{"compound": "interstitial F in a non-crystalline In-Ga-Zn mixed oxide (In:Ga:Zn = 1:3:2 by moles of metal)", "system": "site where it relaxes to a fluoride ion in the -1 charge state, F coordinated to Ga (1.91 Å) and Zn (2.16 Å), Fermi level at the CBM, relative to ½F2", "method": "DD-PBE0", "remark": "a learned potential made the glass; not checked against measurements; one site in one model", "charged-state formation energy (q = -1) [eV]": -4.08}
{"compound": "CH3N(CH2)NH2 adsorbed on Ru(0001)", "method": "rev-vdW-DF2", "remark": "this method missed its lab check", "energy of formation from CH4(g), NH3(g) and H2(g) [eV]": 1.70}
{"compound": "chlorine-on-oxygen substitutional defect in amorphous indium-gallium-zinc oxide (In:Ga:Zn molar ratio of 2:1:1)", "system": "EF at CBM, vs. ½Cl2 and ½O2, original O-site coordination: 1 Zn (1.94 Å) + 3 In (2.12, 2.14, 2.19 Å)", "method": "HISS", "remark": "a learned potential made the glass; not checked against measurements; one site in one model; includes a lasting rearrangement of the glass", "charged-state formation energy (q = +1) [eV]": 2.52, "charged-state formation energy (q = -1) [eV]": 3.00}
{"compound": "nitrogen incorporated in place of oxygen in a low-density amorphous InGaZnO4 network (mass density 5.24 g/cm³)", "system": "site: O, original coordination: 2 Zn (1.86, 1.89 Å) + 1 In (2.05 Å), Fermi level: CBM, reference states: ½N2 and ½O2", "method": "HISS", "remark": "a learned potential made the glass; not checked against measurements, and a related check on crystals missed; one site in one model", "charged-state formation energy (q = +1) [eV]": 6.36, "charged-state formation energy (q = -1) [eV]": 3.75}
{"compound": "a C vacancy near the interface of SiO2 on the polar faces of 4H-SiC", "system": "6.4 Å into the 4H-SiC from interface 1, the Si face, (0001), of 4H-SiC against SiO2, at a site bonded to 4 Si, Fermi level at the VBM of 4H-SiC, against graphite", "method": "HSE06", "remark": "one site in one model; not checked against measurements", "ΔHf (q = +2) [eV]": 1.61, "ΔHf (q = +1) [eV]": 3.16, "ΔHf (q = 0) [eV]": 4.77, "ΔHf (q = -1) [eV]": 7.47, "ΔHf (q = -2) [eV]": 10.23}
{"compound": "O vacancy near the interface in Hf0.5Zr0.5O2/SiO2/Si(001)", "system": "0.1 Å into the amorphous Hf0.5Zr0.5O2 from interface 3, the second interface of SiO2 with Hf0.5Zr0.5O2, at a site bonded to 1 Si + 1 Zr, Fermi level at the VBM of Si, against O2 molecules", "method": "HISS", "remark": "one site in one model; not checked against measurements", "ΔHf (q = +1) [eV]": 7.06, "ΔHf (q = 0) [eV]": 6.20}
{"compound": "BN adsorbed on Si-terminated C54-TiSi2(111)", "method": "r2SCAN+rVV10//rev-vdW-DF2", "remark": "the same calculation in rev-vdW-DF2 missed its lab check; the surface itself rearranges", "energy of formation from BH3(g), NH3(g) and H2(g) [eV]": -0.81}
{"compound": "SiH3SiH2 adsorbate on CoSi2(111), Si-terminated", "method": "optB88-vdW//rev-vdW-DF2", "remark": "the same calculation in rev-vdW-DF2 missed its lab check; a bond is so stretched that an adsorbate may be little more than its pieces", "ΔE_form (ref. SiH4(g) and H2(g)) [eV]": -1.04}
{"compound": "adsorbed C atom on the mixed Al–Sc termination of Al3Sc(111) in the presence of preadsorbed N (14.6 atoms nm⁻²)", "system": "1.16 nm² surface supercell", "method": "optB88-vdW//rev-vdW-DF2", "remark": "the same calculation in rev-vdW-DF2 missed its lab check on clean surfaces; the surface itself rearranges; the layer rearranges into a higher form than its reference, and a lower one may exist; the layer has a lower arrangement that the search missed; may include a further rebuilding of the surface", "ΔE_form (ref. CH4(g) and H2(g)) [eV]": 0.48}
{"compound": "nitrogen-on-oxygen substitutional defect in amorphous indium-gallium-zinc oxide (In:Ga:Zn molar ratio of 2:1:2)", "system": "parent site O, CN = 3: Zn 1.97 Å, In 2.04 Å, In 2.09 Å, Fermi level: CBM, references: ½N2, ½O2", "method": "r2SCAN", "remark": "a learned potential made the glass; not checked against measurements, and a related check on crystals missed; one site in one model; in a larger cell the conduction band may take its electrons", "charged-state formation energy (q = -1) [eV]": 4.64}
{"compound": "Ir(acac)2 adsorbed on Ir(111)", "system": "acac: acetylacetonate", "method": "r2SCAN+rVV10//rev-vdW-DF2", "remark": "the same calculation in rev-vdW-DF2 missed its lab check", "ΔEf [Ir(s), CH4(g), H2O(g), H2(g) reference] [eV]": 10.59}
{"compound": "interstitial Cl in a non-crystalline In-Ga-Zn mixed oxide (In:Ga:Zn = 1:1:2 by moles of metal)", "system": "where the charge -1 state is a chloride ion with Cl bound to one Zn at 2.37 Å and one In at 2.68 Å, Fermi energy at the conduction band edge, relative to half a Cl2 molecule", "method": "r2SCAN", "remark": "a learned potential made the glass; not checked against measurements; one site in one model", "charged-state formation energy (q = -1) [eV]": -1.60}
{"compound": "CH2C(CH2)N adsorbed on Al-terminated θ-CuAl2(001)", "method": "r2SCAN+rVV10//rev-vdW-DF2", "remark": "the same calculation in rev-vdW-DF2 missed its lab check; the surface itself rearranges", "energy of formation from CH4(g), NH3(g) and H2(g) [eV]": 2.04}
{"compound": "nitrogen-on-oxygen substitutional defect in amorphous indium-gallium-zinc oxide (In:Ga:Zn molar ratio of 1:2:1)", "system": "O site, d(Ga–O) = 1.82, 1.85, 2.09 Å in the defect-free cell, EF = E_CBM, chemical potentials from ½N2 and ½O2", "method": "r2SCAN", "remark": "a learned potential made the glass; not checked against measurements, and a related check on crystals missed; a single hole may be bound too weakly; one site in one model; includes a lasting rearrangement of the glass", "charged-state formation energy (q = 0) [eV]": 4.26}
{"compound": "CH3CNCH3 adsorbed on Cu(111)", "method": "r2SCAN+rVV10//rev-vdW-DF2", "remark": "the same calculation in rev-vdW-DF2 missed its lab check", "energy of formation from CH4(g), NH3(g) and H2(g) [eV]": 3.46}
{"compound": "Ti(CH3CH(CH2)CH3)Cl3 adsorbed on Al-terminated γ-TiAl(110)", "method": "r2SCAN+rVV10//rev-vdW-DF2", "remark": "the same calculation in rev-vdW-DF2 missed its lab check; the slab's lower magnetic state isn't used", "ΔEf [Ti(s), CH4(g), HCl(g), H2(g) reference] [eV]": -3.51}